Calculated properties

Ga4Se3S [P3m1], Br substituting for S, 1 in 4 by PBE+D4 (remark: doubtful: the moment doesn't fit the electron count, so bands are partly filled on this k-mesh) → net spin magnetization integrated over the cell 0.556 μB, max. atomic spin moment ms 0.115 μB
HfSSe [P3̄m1], Sb_S center, 1 in 8 by PBE+D3(BJ) (remark: doubtful) → net spin magnetization integrated over the cell 0.445 μB, max. atomic spin moment ms 0.098 μB
HgZn₅SeTe₅ [P3m1], Cu_Zn center (site 2 of 5), 1 in 15 by PBEsol (remark: doubtful) → net spin magnetization integrated over the cell 0.471 μB, max. atomic spin moment ms 0.045 μB
InGaSe2 [R3m], Pb substituting for Ga, under +2% of biaxial strain in the (0001) plane (on the ordered crystal's own axes), 14.3% Pb by PBE+D3(BJ) (remark: doubtful) → net spin magnetization integrated over the cell 0.450 μB, max. atomic spin moment ms 0.044 μB
rutile-type magnesium hydride, neutral Vac_Mg center, 48-atom cell by LDA (remark: doubtful: the moment doesn't fit the electron count, so bands are partly filled on this k-mesh) → net spin magnetization integrated over the cell 1.883 μB, max. atomic spin moment ms 0.087 μB
Ga5AlP3As3 [P1], neutral Al-on-P antisite (site 3 of 3), 36-atom cell by RPBE (remark: doubtful) → net spin magnetization integrated over the cell 0.165 μB, max. atomic spin moment ms 0.025 μB
ordered Hf₀.₇₅Zr₀.₂₅O₂ [P4̄m2], Ta_Hf center (site 1 of 2), 8.33% Ta by r2SCAN → net spin magnetization integrated over the cell 0.998 μB, max. atomic spin moment ms 0.719 μB
rhombohedral bismuth ferrite [R3c], neutral Vac_Fe center, 30-atom cell by PBEsol → net spin magnetization integrated over the cell 0.005 μB, max. atomic spin moment ms 3.672 μB
Sn₂PtS₆ [P3̄m1], As_S center (site 1 of 3), 1 in 24 by PBE+D3(BJ) (remark: doubtful: the moment doesn't fit the electron count, so bands are partly filled on this k-mesh) → net spin magnetization integrated over the cell 0.783 μB, max. atomic spin moment ms 0.122 μB
InAl5N6 [Cm], neutral Al vacancy (site 1 of 5), 36-atom cell by LDA → net spin magnetization integrated over the cell 2.999 μB, max. atomic spin moment ms 0.215 μB
SrMnSbF [P4/nmm], Zn_Mn center, 1 in 8 by PBEsol → net spin magnetization integrated over the cell 4.999 μB, max. atomic spin moment ms 3.620 μB
ordered PbBr₀.₅I₁.₅ [P3m1], neutral Vac_Pb center (next to 3 Br and 3 I), 24-atom cell by PBE+D3 → net spin magnetization integrated over the cell 0.000 μB, max. atomic spin moment ms 0.000 μB
ScCu₂GaO₄ [P3̄m1], neutral Vac_Ga center, 32-atom cell by r2SCAN → net spin magnetization integrated over the cell 3 μB, max. atomic spin moment ms 0.234 μB
tin carbide (SnC) [R3m], B_C center (site 2 of 5), 20% B by PBE+D3(BJ) (remark: doubtful) → net spin magnetization integrated over the cell 0.289 μB, max. atomic spin moment ms 0.103 μB
Sn3Ge2SiN8 [Imm2], Ga substituting for Ge, 1 in 4 by PBE (remark: doubtful) → net spin magnetization integrated over the cell 0.246 μB, max. atomic spin moment ms 0.036 μB
wurtzite AlN [P63mc], neutral N vacancy, under -0.5% of biaxial strain in the (0001) plane, 36-atom cell by WC → net spin magnetization integrated over the cell 0.998 μB, max. atomic spin moment ms 0.092 μB